HSE06-D3(BJ)//r2SCAN+rVV10 with a CCSD(T) cluster correction run on OH-terminated α-cristobalite SiO2(101) with 4.9 OH nm⁻² as single silanols, reaction O-AlMeCl* + H2O → O-AlMe(OH)* + HCl (co-reactant's ligand exchange; following O-H* + AlMe2Cl → O-AlMeCl* + CH4; the grafted Al is bonded to one O and one OH of the surface), in-plane supercell area of 1.63 nm² (remark: r2SCAN+rVV10 missed its lab check on barriers; a higher saddle may lie on the way) finished: activation barrier (from the adsorbed state) = 1.41 eV, transition-state energy (relative to the separated reactants) = 0.35 eV, reverse barrier (largest rise from a minimum to a saddle) = 0.48 eV
r2SCAN+rVV10 run on clean Si(001)-(2×1) surface, reaction SnH4(g) → SnH3* + H* (dissociative adsorption) at the two atoms of one dimer (bare Si and bare Si), A = 2.36 nm² per surface cell (remark: this method missed its lab check on barriers; a barrierless path may exist) finished: activation barrier (from the adsorbed state) = 0.05 eV, overall barrier (largest rise from any state to a later one) = 0.05 eV
r2SCAN+rVV10 run on hydroxylated β-Ga2O3(010), with 5.8 terminal OH and 5.8 bridging OH per nm², reaction O-H* + Ga(iPr)3 → O-Ga(iPr)2* + C3H8 (first ligand exchange), 1.37 nm² cell (remark: this method missed its lab check on barriers) finished: activation barrier (from the adsorbed state) = 0.90 eV, transition-state energy (relative to the separated reactants) = -0.55 eV, reverse barrier (from the adsorbed products) = 1.87 eV, overall barrier (largest rise from any state to a later one, desorption included) = 0.90 eV
RPBE//r2SCAN+rVV10 run on otherwise clean (110)-oriented InAs surface, reaction Ga(CH3)2* → GaCH3* + CH3* (decomposition of an adsorbed fragment; the group's CH3 moves to a surface In atom that is bonded to its site, and its Ga atom bonds to a surface As atom that is two bonds from its site) at two bonded surface atoms (In-CH3 and As-Ga(CH3)2), A = 1.57 nm² per surface cell (remark: r2SCAN+rVV10 missed its lab check on barriers) finished: activation barrier = 0.82 eV, reverse barrier = 0.35 eV
rev-vdW-DF2//r2SCAN+rVV10 run on Ru(10-10) whose terrace holds 4.4 F atoms per nm², etch step *RuF4 + *F → RuF5(g) (the Ru is an adatom, and takes F from the terrace), surface area of 0.92 nm² per cell (remark: not checked against measurements; its electronic state is in doubt; other bonds change too; r2SCAN+rVV10's magnetism here may be an artefact) finished: activation barrier = 0.97 eV, reverse barrier (from the adsorbed products) = 0.83 eV
r2SCAN+rVV10 run on H-Ge(110) surface with each top Ge atom singly terminated, etch step F2(g) → F (on the site's neighbour Ge) + F (on the site's own Ge), with the surface's Ge-Ge (the named bond) parted (the first reaction of F2 near the Ge-Ge chain bond of (*Ge)(*GeH)2GeF), simulation cell of 1.36 nm² (remark: this method missed its lab check on barriers; another bond may react more easily; no saddle was found) finished: activation barrier (from the start of the path) = 0.00 eV
HSE06-D3(BJ)//r2SCAN+rVV10 run on hydroxylated ZnO (wurtzite) (0001), 5.6 bridging OH/nm^2, reaction O-InEt2* + H2O → O-InEt(OH)* + C2H6 (co-reactant's ligand exchange; following O-H* + InEt3 → O-InEt2* + C2H6; the grafted In is bonded to one O and one OH of the surface), A = 1.08 nm² per surface cell (remark: r2SCAN+rVV10 missed its lab check on barriers; a higher saddle may lie on the way; the barrier may be largely the molecule's release from another site; the polar slab has an unscreened field; the saddle covers only a later part of the step) finished: activation barrier (from the adsorbed state) = 1.66 eV, transition-state energy (relative to the separated reactants) = 0.25 eV
HSE06-D3(BJ)//r2SCAN+rVV10 with a ωB97M-V cluster correction run on Si0.5Ge0.5(100)-(2×1), with one H on each dimer atom, etch step (*Ge)2(*SiH)Ge• + CCl4(g) → (*Ge)2(*SiH)GeCl + CCl3(g) (the dangling bond taking Cl from CCl4), 1.22 nm² cell (remark: r2SCAN+rVV10 missed its lab check on barriers; one random arrangement of the alloy; semilocal DFT tends to lower or remove radicals' barriers) finished: activation barrier (from the adsorbed state) = 0.21 eV, transition-state energy (relative to the separated reactants) = -0.09 eV, reverse barrier (from the adsorbed products) = 1.01 eV, overall barrier (largest rise from any state to a later one, desorption included) = 0.27 eV
r2SCAN+rVV10 run on monoclinic ZrO2(-111) with a hydroxylated surface: terminal OH 2.3 nm⁻², bridging OH 2.3 nm⁻², H2O 2.3 nm⁻², reaction O-H* + Zr(NMe2)4 → O-Zr(NMe2)3* + HNMe2 (first ligand exchange), A = 1.33 nm² per surface cell (remark: this method missed its lab check on barriers; a barrierless path may exist; a lower path may exist; other bonds change too) finished: activation barrier (from the adsorbed state) = 0.01 eV, transition-state energy (relative to the separated reactants) = -1.65 eV, reverse barrier (from the adsorbed products) = 0.26 eV
HSE06-D3(BJ)//r2SCAN+rVV10 with a ωB97M-V cluster correction run on β-Si3N4(0001) with 6.0 NH2 and 6.0 NH per nm², reaction Si-N-H* + Si2Cl6 → Si-N-Si(SiCl3)Cl2* + HCl (next cycle's ligand exchange; following N-H* + SiCl4 → N-SiCl3* + HCl and then N-SiCl3* + NH3 → N-SiCl2(NH2)* + HCl and then N-SiCl2(NH2)* + NH3 → N-SiCl(NH2)2* + HCl and then N-SiCl(NH2)2* + NH3 → N-Si(NH2)3* + HCl; the grafted Si is bonded to one NH of the surface; SiCl3 = trichlorosilyl), 1.50 nm² cell (remark: r2SCAN+rVV10 missed its lab check on barriers) finished: activation barrier (from the adsorbed state) = 0.47 eV, transition-state energy (relative to the separated reactants) = -0.66 eV, reverse barrier (from the adsorbed products) = 0.16 eV, overall barrier (largest rise from any state to a later one, desorption included) = 0.64 eV
r2SCAN+rVV10 run on bare Nb(110), reaction WF6 → WF5* + F* (dissociative adsorption), 1.23 nm² cell (remark: this method missed its lab check on barriers; a structure isn't fully relaxed; other bonds change too) finished: activation barrier (from the start of the path) = 0.05 eV, transition-state energy (relative to the separated reactants) = -3.11 eV, reverse barrier = 2.37 eV
r2SCAN+rVV10 run on pristine bixbyite In2O3(111), etch step CH2F2(g) → CH2F (on 1 O) + F (on 2 In) (CH2F2 breaking its C-F bond), simulation cell of 1.78 nm² (remark: not checked against measurements) finished: activation barrier (from the adsorbed state) = 1.74 eV, transition-state energy (relative to the separated reactants) = 1.00 eV, reverse barrier = 3.26 eV
RPBE//r2SCAN+rVV10 run on clean In0.5Ga0.5As(110) surface, etch step *Ga + *AsH2 + HBr(g) → *Ga-Br + AsH3(g) (HBr turning AsH2 into AsH3, with its Br going to Ga; once the site has reacted with 2 HBr), simulation cell of 1.46 nm² (remark: not checked against measurements; a lower path may exist; the alloy is an ordered stand-in) finished: activation barrier (from the start of the path) = 0.63 eV, transition-state energy (relative to the separated reactants) = 0.42 eV, reverse barrier (from the adsorbed products) = 0.10 eV
RPBE//r2SCAN+rVV10 run on bare monoclinic HfO2(-111), reaction WCl5 → WCl4* + Cl* (dissociative adsorption), 1.31 nm² cell (remark: r2SCAN+rVV10 missed its lab check on barriers) finished: activation barrier (from the adsorbed state) = 0.42 eV, transition-state energy (relative to the separated reactants) = -1.03 eV, reverse barrier = 0.29 eV
PBE0-D3(BJ) on r2SCAN+rVV10 geometries run on a-Si:H (10% H, H12Si108 cell), reaction Si-Si + HCl → Si-Cl + H-Si of one molecule with one Si-Si bond, single bond picked as typical, 2.29 Å, attacked Si with 1 H and 3 Si, leaving Si with 4 Si, bond angles to it 103°, 113° and 123° (remark: barely checked against measurements; a learned potential made the glass; probably about 0.2 eV too low, to judge by coupled cluster on molecules; the attacked bond doesn't fully break) finished: activation barrier (from the molecule's lowest state beside the bond) = 0.29 eV
HSE06-D3(BJ)//r2SCAN+rVV10 run on (110)-oriented GaP surface, otherwise free of adsorbates, reaction AsH3(g) + CH3* → AsH2* + CH4(g) (exchange with a surface group; the molecule's H atom bonds to the surface group's C atom, and the rest of the molecule stays on the surface) at a surface Ga atom, H on an adjacent P atom, 1.25 nm² surface cell (remark: not checked against measurements) finished: activation barrier (from the adsorbed state) = 1.07 eV, transition-state energy (relative to the separated reactants) = 0.08 eV, reverse barrier (from the adsorbed products) = 1.35 eV
RPBE//r2SCAN+rVV10 run on Cl-covered Ge(001)-2×1, reaction SiH2(g) + Cl* → SiH2Cl* (insertion in a surface bond) at a surface Sn atom next to Ge, A = 2.56 nm² per surface cell (remark: not checked against measurements; a lower path may exist) finished: activation barrier (from the adsorbed state) = 0.34 eV, reverse barrier = 1.92 eV
ωB97M-V//r2SCAN+rVV10 run on clean GaAs(110) surface, reaction AsH3(g) → AsH2* + H* (dissociative adsorption; AsH2 goes to the Ga atom and H to the P atom) at two bonded surface atoms (bare Ga and bare P), A = 1.35 nm² per surface cell (remark: r2SCAN+rVV10 missed its lab check on barriers; the saddle may be that of another motion) finished: activation barrier (from an intermediate) = 1.11 eV, transition-state energy (relative to the separated reactants) = 0.35 eV, reverse barrier (from an intermediate) = 0.68 eV
RPBE//r2SCAN+rVV10 run on otherwise clean (10-10)-oriented InN surface, reaction OH* → O* + H* (decomposition of an adsorbed fragment; the group's H moves to a surface N atom that is three or more bonds from its site, and its O atom bonds to a surface In atom that is two bonds from its site) at two bonded surface atoms (In-OH and N-H), A = 1.61 nm² per surface cell (remark: r2SCAN+rVV10 missed its lab check on barriers) finished: activation barrier = 1.03 eV, reverse barrier = 0.79 eV
RPBE//r2SCAN+rVV10 run on clean InP(110), etch step (*P)2(*PF)InF → the surface without it + InF(g) (InF leaving; once the site has reacted with 1 F2), surface area of 1.47 nm² per cell (remark: not checked against measurements; the saddle covers only part of the step) finished: activation barrier = 1.88 eV, overall barrier (largest rise from any state to a later one, desorption included) = 1.88 eV
r2SCAN+rVV10 run on hydroxylated hexagonal-phase La2O3 (0001) (OH coverage = 10.0 nm⁻²), reaction O-H* + LaCp3 → O-La(C5H5)2* + CpH (first ligand exchange), A = 1.20 nm² per surface cell (remark: this method missed its lab check on barriers; a barrierless path may exist; a higher saddle may lie on the way) finished: activation barrier (from the adsorbed state) = 0.69 eV, transition-state energy (relative to the separated reactants) = -1.39 eV, reverse barrier (from the adsorbed products) = 0.17 eV, overall barrier (largest rise from any state to a later one, desorption included) = 1.19 eV
r2SCAN+rVV10 run on clean α-Al2O3(0001) surface, reaction AlMe2* → AlMe* + Me* (further dissociation; following AlMe3 → AlMe2* + Me*; the grafted Al is bonded to three O of the surface), A = 1.37 nm² per surface cell (remark: not checked against measurements) finished: activation barrier = 0.02 eV, overall barrier (largest rise from any state to a later one) = 0.02 eV
HSE06-D3(BJ)//r2SCAN+rVV10 run on OH-capped 4H-SiC(0001), one OH per top-layer Si atom, reaction O-H* + WF6 → O-WF5* + HF (first ligand exchange), A = 0.98 nm² per surface cell (remark: r2SCAN+rVV10 missed its lab check on barriers; a lower path may exist; on the hexagonally stacked one of this polytype's two terraces) finished: activation barrier (from the adsorbed state) = 0.97 eV, transition-state energy (relative to the separated reactants) = 0.63 eV, reverse barrier (largest rise from a minimum to a saddle) = 0.90 eV, overall barrier (largest rise from any state to a later one, desorption included) = 0.97 eV
RPBE//r2SCAN+rVV10 run on AlOF in the amorphous phase, ligand transfer F* + SiCl(CH3)3 → Cl* + SiF(CH3)3, which hands Cl to a top Al atom (originally bonded to 4 F and 2 O), surface area of 1.39 nm² per cell (remark: r2SCAN+rVV10 missed its lab check on barriers; one site of one small amorphous model; the starting site has a lower form) finished: activation barrier (from the adsorbed state) = 1.44 eV, transition-state energy (relative to the separated reactants) = 1.70 eV, reverse barrier (from the adsorbed products) = 1.88 eV
HSE06-D3(BJ)//r2SCAN+rVV10 run on clean AlN(10-10), reaction MeOH → OMe* + H* (dissociative adsorption), A = 0.93 nm² per surface cell (remark: r2SCAN+rVV10 missed its lab check on barriers) finished: activation barrier (from the adsorbed state) = 0.08 eV, transition-state energy (relative to the separated reactants) = -1.53 eV, reverse barrier = 1.58 eV
rev-vdW-DF2//r2SCAN+rVV10 run on clean GaSb(110) surface, etch step *GaCl + HCl(g) → *GaCl-Cl + H (on 1 Sb) (HCl splitting its H-Cl bond; once the site has reacted with 1 HCl), simulation cell of 1.58 nm² (remark: not checked against measurements; a higher saddle may lie on the way; the saddle covers only a later part of the step) finished: activation barrier (from the adsorbed state) = 0.28 eV, transition-state energy (relative to the separated reactants) = -0.29 eV
rev-vdW-DF2//r2SCAN+rVV10 run on pristine Al(111) surface, reaction W(CO)5* → W(CO)4* + CO* (further dissociation; following W(CO)6 → W(CO)5* + CO*; the grafted W is bonded to three Al of the surface), A = 1.10 nm² per surface cell (remark: not checked against measurements) finished: activation barrier = 0.56 eV, reverse barrier = 0.00 eV